First-principles data

LDA gives a (0 0 1) slab of tetragonal InYN2 [I41/amd] (9.3 Å thin film) (remark: doubtful: it includes the strain energy of another functional's geometry) an E_surf of 1.27 J/m^2.

PBE+D3(BJ) gives a (10-10) slab of NiAs-type CuSn (3.6 Å thin film) an E_surf of 0.99 J/m^2.

PET-OMAD-S (machine-learned potential) gives a (3 1 1) slab of body-centered cubic Sr (6.5 Å thin film) an E_surf of 0.36 J/m^2.

PBEsol gives the (11-20) surface of Zn2SeTe [P3m1] (8.3 Å film) an E_surf of 0.27 J/m^2.

WC predicts that a (1 1 0) slab of orthorhombic PdPtFe2 [Pmmm] (6.5 Å thin film) (remark: doubtful: it includes the strain energy of another functional's geometry) has an E_surf of 2.19 J/m^2.

rev-vdW-DF2 gives the (100) surface of Ti5NbN6 [C2/m] (19.1 Å film) (remark: doubtful: it includes the strain energy of another functional's geometry) an E_surf of 1.66 J/m^2.

PW91 predicts that a (3 1 1) slab of bcc Nb (4.5 Å thin film) (remark: doubtful: it includes the strain energy of another functional's geometry) has an E_surf of 2.33 J/m^2. As measured, Nb (Im-3m) has a mean surface energy of 2.21 J/m² (at melting point, in vacuum, zero creep).

PET-OMat-S (machine-learned potential) predicts that a (1 0 0) slab of tetragonal CuLiO [I4/mmm] (8.5 Å thin film) has an E_surf of 2.31 J/m^2.